* ordered SrSe0.25Te0.75 [Cmmm, orthorhombic]: HSE calculated electronic band gap 2.50 eV
* CoPtIr2Ge2Si6 [Pm]: PET-OMat-S (machine-learned potential) formation energy from the elements -0.39 eV atom⁻¹
* YSc2N3 [P-3m1, trigonal], Al substituting for Sc (AlSc), 1 out of 8: r²SCAN energy of substitution 2.71 eV
* ordered AgIn0.5Ga0.5SeTe [C2, monoclinic], (100) face, 9.3 Å thick film: r²SCAN (remark: doubtful: the cells may differ in a second way, such as a distortion that only some of them made, so their differences needn't come from the stated change) E_vac − E_VBM 5.50 eV
* Ta2Ni3Zn [P63/mmc, hexagonal], (10-10) face, 8.4 Å thick film: HSEsol calculated electronic band gap 0.00 eV
* Ru2CoNi3Al6 [P3m1, trigonal], neutral Co vacancy (VCo), 48-site supercell, all Δμ = 0 relative to the elemental phases: r²SCAN formation enthalpy 1.15 eV
* PtCu2Al [F-43m], (110) surface, 6.3 Å film: WC work function φ 4.87 eV
* Ba2HgO2Br2 [C2/m, monoclinic], (010) face, 10.6 Å thick film: WC (remark: doubtful: it includes the strain energy of another functional's geometry) γ_surf 0.44 J/m²